Within WC, CsRbH2Po2 (Amm2, #38) (remark: doubtful: it includes the strain energy of another functional's geometry) is found to have an energy of mixing ΔE_mix (reference states: RbHPo and CsHPo, both in space group Amm2) of 3.613 meV atom⁻¹.